DFT-LDA gives cadmium incorporated on the magnesium sublattice (13-fold site) in tetragonal Cu1 Mg3 Sc4 in P4/mmm (1 in every 12 substituted) an electronic DOS in a window of about ±0.4 eV centered on the Fermi energy of 1.118 states/eV per atom.
r²SCAN+rVV10 predicts that a sheet of rhombohedral As3 Se4 in R-3m (2 monolayers) (remark: doubtful) has an energy of cleavage of 0.33 J/m^2.
r2SCAN meta-GGA gives the (001) face of tetragonal Al1 Cu2 in I4_1/amd (d_slab = 22.2 Å) a vacuum work function of 4.44 eV.
DFT (PBEsol) predicts that S substituting for Se (site 1 of 2) in Y4ZnSe3 in I4/mmm (1 in 12) has a substitution energy of -0.48 eV.
r2SCAN meta-GGA gives the (010) face of monoclinic O2 Sc1 in C2/m (d_slab = 8.4 Å) an E_vac − E_VBM of 4.76 eV.
HSE06 hybrid DFT gives the (010) face of orthorhombic Be1 S3 Zn2 in Imm2 (d_slab = 11.0 Å) an electron affinity of 2.60 eV.
r²SCAN+rVV10 gives Hg substituting for Zn (site 1 of 2) in Mg3CdZn2O6 in Pmm2 (1 in 8) (remark: doubtful: it includes the strain energy of another functional's geometry) a substitution energy of 2.92 eV.
r²SCAN+SOC predicts that a neutral interstitial hydrogen atom in tetragonal Ca2 Ga1 Pt4 Si3 in P-4m2 (40-atom supercell, referenced to the pure elements) (remark: doubtful: it includes the strain energy of another functional's geometry) has an E_f of 0.37 eV.
r²SCAN-L gives a neutral yttrium-on-magnesium antisite defect in cubic Hg1 Mg1 Tl1 Y1 in F-43m (supercell size: 32 atoms) a theoretical energy gap between occupied and unoccupied states of 0.000 eV.
HSE06 hybrid DFT predicts that the (11-20) face of trigonal Cr1 O6 Os1 Tl1 in P312 (d_slab = 10.2 Å) has a magnetic moment per atom of 0.22 μ_B/atom.
PET-OMAD-S (machine-learned potential) gives the (11-20) face of trigonal Ge1 Mg1 Sb2 in P3m1 (d_slab = 4.4 Å) a γ_surf of 0.33 J/m^2.
v2-sregTM gives the (10-10) face of hexagonal Al6 Cu3 Sr2 in P-62m (d_slab = 6.7 Å) (remark: doubtful) an electronic DOS in a window of about ±0.2 eV centered on the Fermi energy of 0.385 states/eV per atom.
DFT (PBEsol) predicts that a neutral magnesium-on-chlorine antisite defect (next to 2 Mg and 1 Mn) in a sheet of Cl6 Mg2 Mn1 (supercell size: 27 atoms) (remark: doubtful) has an electron affinity of 4.20 eV.
HSEsol gives the (11-20) surface of YbHgSn in P63mc (9.6 Å film) (remark: doubtful: the cells may differ in a second way, such as a distortion that only some of them made, so their differences needn't come from the stated change) an electronic DOS in a window of about ±0.2 eV centered on the Fermi energy of 0.423 states/eV per atom.
HSE06 hybrid DFT predicts that cubic Ag1 Mg1 P1 in F-43m has a ΔH_f of -0.40 eV/atom.
DFT-LDA gives silver incorporated on the palladium sublattice in monoclinic Pd1 Se2 in P2_1/c (1 in every 12 substituted) (remark: doubtful: it includes the strain energy of another functional's geometry) a substitution energy of -0.15 eV.